| formula | system | method | remark | result |
|---|---|---|---|---|
| amorphous Al2O3 surface with an OH density of 7.2 nm⁻² | reaction O-H* + Si3H8 → O-SiH(SiH3)2* + H2, 1.11 nm² cell, gas at 10 Pa | transition-state theory on HSE06-D3(BJ)//r²SCAN+rVV10 | r2SCAN+rVV10 missed its lab check on sticking probabilities; a higher saddle may lie on the way; includes a surface proton's move; one patch of a glass that a learned potential made; other bonds change too; the slab has a lower form | log10 of the net rate per site in s⁻¹, ignoring competing reactions (150 °C) -1.1; log10 of the net rate per site in s⁻¹, ignoring competing reactions (250 °C) -1.2; log10 of the net rate per site in s⁻¹, ignoring competing reactions (350 °C) -1.3; log10 of the net rate per site in s⁻¹, ignoring competing reactions (450 °C) -1.3 |
| bare Ru(0001) | reaction HfCl4 → HfCl3* + Cl* at a full inhibitor layer of methanesulfonic acid (bound by MeSO3H → CH3SO3* + ½ H2; 5.7 per nm²), 1.57 nm² cell, gas at 10 Pa | transition-state theory on rev-vdW-DF2//r²SCAN+rVV10 | not checked against measurements; a product has no bond to the surface, and might desorb; from a constrained structure, not a true saddle; includes a rearrangement of the surface; the inhibitors move aside, over an unknown barrier; the product can fall back, so it assumes a further step that takes 1 s; the top may be a constrained point on the way into the layer; with estimated vibrations | log10 of the net rate per site in s⁻¹, ignoring competing reactions (150 °C) -7.0; log10 of the net rate per site in s⁻¹, ignoring competing reactions (250 °C) -6.0; log10 of the net rate per site in s⁻¹, ignoring competing reactions (350 °C) -7.0 |
| amorphous SiO2 surface with an OH density of 4.1 nm⁻² | reaction [C4H7O2]* + Ru(EtCp)2 → EtCp* + [C4H7O2]Ru(EtCp) (Ru(EtCp)2 = bis(ethylcyclopentadienyl)ruthenium) at a full inhibitor layer of butanoic acid (bound by nPrCOOH + OH* → C4H7O2* + H2O; 3.4 per nm²), 1.45 nm² cell, gas at 10 Pa | transition-state theory on r²SCAN+rVV10 | not checked against measurements; a higher saddle may lie on the way; from a constrained structure, not a true saddle; one patch of a glass that a learned potential made; the by-product is still bonded; the separated products may be too high; the slab has a lower form; with estimated vibrations | log10 of the net rate per site in s⁻¹, ignoring competing reactions (150 °C) -42.9; log10 of the net rate per site in s⁻¹, ignoring competing reactions (250 °C) -35.4; log10 of the net rate per site in s⁻¹, ignoring competing reactions (350 °C) -30.2 |
| clean TiN (100) facet | reaction AlMe2(OiPr) → AlMe2* + OiPr* (AlMe2(OiPr) = isopropoxodimethylaluminium), 1.16 nm² cell, gas at 10 Pa | transition-state theory on optB88-vdW//r²SCAN+rVV10 | r2SCAN+rVV10 missed its lab check on sticking probabilities; a structure isn't fully relaxed; the product can fall back, so it assumes a further step that takes 1 s; with estimated vibrations | log10 of the net rate per site in s⁻¹, ignoring competing reactions (150 °C) -17.2; log10 of the net rate per site in s⁻¹, ignoring competing reactions (250 °C) -14.1; log10 of the net rate per site in s⁻¹, ignoring competing reactions (350 °C) -11.9; log10 of the net rate per site in s⁻¹, ignoring competing reactions (450 °C) -10.4 |
| bare Mo(110) | reaction PhCOOH → C7H5O2* + H* (by O-H scission; PhCOOH = benzoic acid), 1.12 nm² cell, gas at 10 Pa | transition-state theory on rev-vdW-DF2//r²SCAN+rVV10 | this method missed its lab check on sticking probabilities | log10 of the net rate per site in s⁻¹, ignoring competing reactions (150 °C) 4.4; log10 of the net rate per site in s⁻¹, ignoring competing reactions (250 °C) 4.3; log10 of the net rate per site in s⁻¹, ignoring competing reactions (350 °C) 4.3; log10 of the net rate per site in s⁻¹, ignoring competing reactions (450 °C) 4.2 |
| pristine Cu(111) | reaction Hf(NMe2)4 → Hf(NMe2)3* + NMe2* (Hf(NMe2)4 = tetrakis(dimethylamido)hafnium) at a full inhibitor layer of trichloro(propyl)silane (bound by Si(nPr)Cl3 → SiC3H7Cl2* + Cl*; 2.0 per nm²), 1.48 nm² cell, gas at 10 Pa | transition-state theory on optB88-vdW//r²SCAN+rVV10 | not checked against measurements; the inhibitors move aside, over an unknown barrier; the product can fall back, so it assumes a further step that takes 1 s; with estimated vibrations | log10 of the net rate per site in s⁻¹, ignoring competing reactions (150 °C) -9.3; log10 of the net rate per site in s⁻¹, ignoring competing reactions (250 °C) -11.0; log10 of the net rate per site in s⁻¹, ignoring competing reactions (350 °C) -12.2 |
| amorphous Si3N4 with 4.3 NH2 and 4.3 NH per nm² | reaction RuO4 → RuO4* (in which the surface's Si-N bond parts) at a full inhibitor layer of acetic acid (bound by AcOH + NH2* → C2H3O2* + NH3; 4.3 per nm²), 1.16 nm² cell, gas at 10 Pa | transition-state theory on rev-vdW-DF2//r²SCAN+rVV10 | not checked against measurements; from a constrained structure, not a true saddle; its edge-sharing tetrahedra may be unusually reactive; its electronic state is in doubt; one patch of a glass that a learned potential made; the final products' energy is unknown; the slab has a lower form; with estimated vibrations | log10 of the net rate per site in s⁻¹, ignoring competing reactions (150 °C) -45.1; log10 of the net rate per site in s⁻¹, ignoring competing reactions (250 °C) -36.3; log10 of the net rate per site in s⁻¹, ignoring competing reactions (350 °C) -30.3 |
| amorphous HfO2 with 6.7 OH per nm² | reaction OH* + MeSO3H → O3SMe* + H2O (MeSO3H = methanesulfonic acid), 1.19 nm² cell, gas at 10 Pa | transition-state theory on ωB97M-V//r²SCAN+rVV10 | r2SCAN+rVV10 missed its lab check on sticking probabilities; no saddle was found; one patch of a glass that a learned potential made; other bonds change too; with estimated vibrations | log10 of the net rate per site in s⁻¹, ignoring competing reactions (150 °C) 4.4; log10 of the net rate per site in s⁻¹, ignoring competing reactions (250 °C) 4.4; log10 of the net rate per site in s⁻¹, ignoring competing reactions (350 °C) 3.9; log10 of the net rate per site in s⁻¹, ignoring competing reactions (450 °C) 3.6 |